Simulation summary

When trigonal AlYScN3 (No. 156) is calculated with LDA, the heat of formation is -1.85 eV per atom. When monoclinic ordered Zr0.5Ti0.5Se1.5Te0.5 (No. 6) is calculated with PBE+D3(BJ), the heat of formation is -1.10 eV per atom. We ran SevenNet-l3i5 (machine-learned potential) on tetragonal titanium disulfide (No. 136) and found that its heat of formation is -1.17 eV per atom. Experimentally, TiS2 (A (low-temperature solid), P-3m1) has a formation enthalpy of -407.1 kJ/mol, or -1.4064 eV/atom (298 K). We ran PET-OMat-S (machine-learned potential) on monoclinic Ag3LiPt2H4 (No. 5) and found that its heat of formation is -0.06 eV per atom. When Ga3AlPAs3 (R3m) is calculated with LDA (remark: doubtful: it includes the strain energy of another functional's geometry), the heat of formation is -0.39 eV per atom. When Mo2C (Pbcn) is calculated with LDA (remark: doubtful: it includes the strain energy of another functional's geometry), the heat of formation is -0.20 eV per atom. In experiments on Mo2C (Pbcn), the formation enthalpy is -52.3 kJ/mol (orthorhombic, 298 K). We ran RPBE on monoclinic NiPtSi2 (No. 6) and found that its heat of formation is -0.52 eV per atom. We ran PBEsol on tetragonal PdNa2H4 (No. 139) and found that its heat of formation is -0.28 eV per atom. We ran SevenNet-l3i5 (machine-learned potential) on orthorhombic Ni3Fe6RuIr2 (No. 65) and found that its heat of formation is -0.05 eV per atom. We ran PBEsol on cubic Al4Sb3N (No. 215) and found that its heat of formation is -0.17 eV per atom. When trigonal NiCuS2 (No. 156) is calculated with r2SCAN, the heat of formation is -0.30 eV per atom. We ran vdW-DF-cx on rhombohedral nickel trialuminide (No. 166) (remark: doubtful: it includes the strain energy of another functional's geometry) and found that its heat of formation is -0.22 eV per atom. Measurements on NiAl3 (ε, Pnma) find a formation enthalpy of -152 kJ/mol (298 K). We ran PBEsol+D3 on triclinic Hg10CdZnTe12 (No. 1) (remark: doubtful: it includes the strain energy of another functional's geometry) and found that its heat of formation is -0.13 eV per atom. When monoclinic ordered Ge0.75Si0.25O2 (No. 5) is calculated with PBEsol (remark: doubtful: it includes the strain energy of another functional's geometry), the heat of formation is -1.90 eV per atom. When monoclinic PbGe5 (No. 12) is calculated with PET-OMat-S (machine-learned potential), the heat of formation is 0.13 eV per atom. When cubic Ru3CoSi8 (No. 221) is calculated with PBE (remark: doubtful: it includes the strain energy of another functional's geometry), the heat of formation is -0.28 eV per atom.